Benchmark for VAl10 (Fd-3m)

Density
- calculated, r2SCAN: 2.89 g/cm³
- experiment: 2.79 g/cm³ (pycnometric)

Band gap
- calculated, r2SCAN: 0.00 eV
- experiment: 0 eV (a metal, no gap)